First-principles data

Q: What does RPBE//r²SCAN+rVV10 give for the reaction Hf(Me2amd)3* + F* → Hf vacancy + HfF(Me2amd)3(g) (Me2amd = N,N'-dimethylacetamidinate) at a top Hf atom (originally bonded to 5 F and 1 O) on a-HfO2 surface, F surface density 6.7 nm⁻² (1.19 nm^2 surface supercell) (remark: not checked against measurements; a state may be metastable; crowded by its periodic images; one patch of a glass that a learned potential made; the surface is metastable, as it has a lower form)?
A: The desorption energy of the etch product is 0.41 eV.

Q: What does ωB97M-V//r²SCAN+rVV10 give for the reaction AlCl3(NH3)* + 3 H* (on O) → Al vacancy holding 3 H + AlCl3(NH3)(g) at a top Al atom (originally bonded to 3 O) on bare α-Al2O3(0001) (1.37 nm² cell) (remark: not checked against measurements; a state may be metastable)?
A: The desorption energy of the etch product is 2.86 eV.

Task: estimate the HSE06-D3(BJ)//r²SCAN+rVV10 result for the reaction AlCl* + 2 F* → AlF2Cl(g) at the added Al atom (originally bonded to 5 F) on α-AlF3(01-12) with one added AlF3 unit (1.92 nm² cell) (remark: not checked against measurements).
Answer: desorption energy of the etch product 3.12 eV

Q: What does RPBE//r²SCAN+rVV10 give for the reaction Hf(CH3)3* + F* → Hf vacancy + HfF(CH3)3(g) at a top Hf atom (originally bonded to 6 F) on (100) HfF4 (1.52 nm^2 surface supercell) (remark: not checked against measurements)?
A: The desorption energy of the etch product is -0.62 eV.